diffusion Monte Carlo on cohesion (with LDA's fixed nodes, against r²SCAN) run on wurtzite-derived Mg2SbN3 finished: DMC correction to the cohesive energy = 0.06 eV atom⁻¹
PBEsol+DMFT at 600 K with a fixed double counting run on Ca2La4Ni3N6 (No. 139) finished: percentage of magnetic-ion-derived states at the poorer edge of the DMFT gap E_g, reported as 0 if E_g is zero or set by a wide band = 0.00 %
r²SCAN+rVV10 run on YZr2Te3 (No. 59) finished: site magnetic moment (max.) = 0.35 μ_B, magnetisation μ_0M = 0.00 T, abs(P(E_F)) = 0.00 %, magnetic energy difference ΔE = E_other − E_FM (lowest-energy other order) = -12 meV per magnetic atom
r²SCAN+rVV10 run on Ge3Se7 (No. 2) finished: enthalpy of formation = -0.22 eV atom⁻¹
r²SCAN run on PdNbO4 (No. 14) finished: enthalpy of formation = -1.81 eV atom⁻¹
r²SCAN+rVV10 run on AuTiSe3 (No. 12), spin polarization neglected finished: crystal density = 6.58 g/cm³, cohesive energy (E_coh) = 4.10 eV atom⁻¹
r²SCAN+U run on TiTcO4 (No. 14) finished: stabilization energy of the best altermagnetic state over the best non-altermagnetic state = -9.9 meV per magnetic atom
r²SCAN+U+rVV10 run on MoBr2F2 (No. 64) finished: modulus of elasticity in shear = 13 GPa, modulus of elasticity = 32 GPa
r²SCAN+rVV10 run on HgSc2SiO6 (C2/c) finished: average volume per atom = 12.1 Å3/atom
r²SCAN run on SrRu2S5 (No. 36) finished: average volume per atom = 18.0 Å3/atom
r²SCAN run on ZnSiN2 (No. 166) finished: average volume per atom = 8.5 Å3/atom
r²SCAN+rVV10 run on Nb3InBi (I4/mmm) finished: crystal density = 9.86 g/cm³, E_compound − E_competing phases = 143 meV/atom, cohesive energy (E_coh) = 5.05 eV atom⁻¹, DOS(E_F) = 0.71 per eV per atom
r²SCAN+rVV10 run on AgInO(AsO4) (No. 62) finished: calculated E_g (direct) = 0.62 eV
r²SCAN run on NaNbO3 (No. 80) finished: r2SCAN-calculated ε_inf = 3.32
r²SCAN run on ZrNb3Cr2Mn6 (No. 8), (112) surface plane finished: surface energy σ = 2.37 J/m²
r²SCAN run on SrCuMn2O5 (No. 62) finished: crystal density = 5.44 g/cm³, E_compound − E_competing phases = 91 meV/atom, cohesive energy (E_coh) = 4.98 eV atom⁻¹
r²SCAN run on ZnGaN2 (No. 33) finished: enthalpy of formation = -0.03 eV atom⁻¹
r²SCANh run on CaCu2O3 (No. 15) finished: calculated band gap E_g = 2.39 eV
r²SCAN+rVV10 run on TaPtTe3 (No. 14) finished: crystal density = 9.75 g/cm³, E_compound − E_competing phases = 35 meV/atom, cohesive energy (E_coh) = 4.83 eV atom⁻¹, DOS(E_F) = 0.27 per eV per atom
r²SCAN+rVV10 run on SbS2 (No. 12) finished: bulk modulus B_0 = 32 GPa
r²SCAN run on GeTcO4 (P2/c) finished: enthalpy of formation = -1.70 eV atom⁻¹
r²SCAN+rVV10 run on Mo2SiO7 (No. 5) finished: crystal density = 4.83 g/cm³, E_compound − E_competing phases = 145 meV/atom, cohesive energy (E_coh) = 5.94 eV atom⁻¹
a learned potential, on a structure that the potential relaxed and DFT didn't run on K4Fe3AlO8 (Cc) finished: mean atomic volume of the structure optimised with a machine-learned potential and not with DFT = 14.74 Å3/atom, MLFF formation energy E_form of the MLFF-optimised structure without DFT re-optimisation = -2.065 eV atom⁻¹, ML-potential decomposition energy (negative if stable, structure relaxed by the potential and not by DFT) = 32 meV/atom
r²SCAN+rVV10 run on LiO3 (No. 63) finished: site magnetic moment (max.) = 0.29 μ_B, magnetisation μ_0M = 0.00 T, magnetic energy difference ΔE = E_other − E_FM (lowest-energy other order) = -21 meV per magnetic atom
r²SCAN+U run on TiO2 (Fd-3m), no spin finished: crystal density = 1.82 g/cm³ [expt.: TiO2 (phase not stated): density = 4.26 g/cm³ (theoretical density)]
r²SCAN run on CsMn2SbBr2 (No. 16) finished: calculated E_g (direct) = 0.30 eV
r²SCAN run on ScGaO2 (No. 147) finished: enthalpy of formation = -2.73 eV atom⁻¹
r²SCAN run on Cr2Ru3Al (P-3m1), (10-12) surface finished: surface energy σ = 2.54 J/m²
the RPA on a reaction (on r²SCAN's orbitals, with some energies from r²SCAN+U) run on LiMnF4 (C2/m) (remark: from its rivals) finished: RPA average voltage vs. Li down to 1.5 V = 2.71 V
r²SCAN run on Zn5N3 (No. 164) finished: average volume per atom = 13.2 Å3/atom
r²SCAN+U+rVV10 run on Bi2FeO5 (No. 2) finished: average volume per atom = 13.2 Å3/atom
HSE06 run on Li2Mn2GeO5 (P21) finished: calculated E_g (direct) = 3.11 eV